{"compound": "HfSnO₄", "space_group": "Pmmm, orthorhombic", "system": "temperature: 300, grain: 20", "method": "Boltzmann equation in r2SCAN", "orientation-averaged phonon thermal conductivity at 300 K from r²SCAN Boltzmann transport calculations [W/m·K]": 26.82, "smallest eigenvalue of the κL tensor at 300 K (r2SCAN-BTE) [W/m·K]": 20.48, "ratio of κL in the most conductive direction to that in the least conductive at 300 K (Boltzmann transport, r²SCAN)": 1.81, "average frequency-normalised phonon linewidth at 300 K (Boltzmann transport, r2SCAN) [%]": 1.07, "ratio of coherence conductivity κc to total lattice thermal conductivity κL at 300 K (BTE with the r2SCAN functional) [%]": 1.33, "r2SCAN orientationally averaged lattice thermal conductivity κ_lat for 20 nm grains at 300 K [W/m·K]": 8.7}
{"compound": "PaNb₃O₆", "space_group": "R3̄, rhombohedral", "system": "temperature: 300, grain: 50", "method": "Boltzmann equation in r2SCAN", "orientation-averaged phonon thermal conductivity at 300 K from r²SCAN Boltzmann transport calculations [W/m·K]": 8.17, "smallest eigenvalue of the κL tensor at 300 K (r2SCAN-BTE) [W/m·K]": 7.78, "ratio of κL in the most conductive direction to that in the least conductive at 300 K (Boltzmann transport, r²SCAN)": 1.15, "average frequency-normalised phonon linewidth at 300 K (Boltzmann transport, r2SCAN) [%]": 1.03, "ratio of coherence conductivity κc to total lattice thermal conductivity κL at 300 K (BTE with the r2SCAN functional) [%]": 2.10, "direction-averaged κL (r2SCAN, phonon BTE, 300 K, grain size 50 nm) [W/m·K]": 3.08}
{"compound": "La₂Hf₂O₅S₂", "space_group": "I4/mmm, tetragonal", "system": "temperature: 300", "method": "Boltzmann equation in r2SCAN", "orientation-averaged phonon thermal conductivity at 300 K from r²SCAN Boltzmann transport calculations [W/m·K]": 9.52, "smallest principal value of the lattice thermal conductivity tensor at 300 K calculated with the r²SCAN functional [W/m·K]": 4.70, "ratio of κL in the most conductive direction to that in the least conductive at 300 K (Boltzmann transport, r²SCAN)": 2.52, "average frequency-normalised phonon linewidth at 300 K (Boltzmann transport, r2SCAN) [%]": 1.60, "ratio of coherence conductivity κc to total lattice thermal conductivity κL at 300 K (BTE with the r2SCAN functional) [%]": 3.00}
{"compound": "Ba₆SrTh(BO₃)₆", "space_group": "R3̄, rhombohedral", "system": "temperature: 300", "method": "Boltzmann equation in r2SCAN", "orientation-averaged phonon thermal conductivity at 300 K from r²SCAN Boltzmann transport calculations [W/m·K]": 0.81, "smallest eigenvalue of the κL tensor at 300 K (r2SCAN-BTE) [W/m·K]": 0.75, "ratio of κL in the most conductive direction to that in the least conductive at 300 K (Boltzmann transport, r²SCAN)": 1.25, "average frequency-normalised phonon linewidth at 300 K (Boltzmann transport, r2SCAN) [%]": 5.95, "ratio of coherence conductivity κc to total lattice thermal conductivity κL at 300 K (BTE with the r2SCAN functional) [%]": 43.70}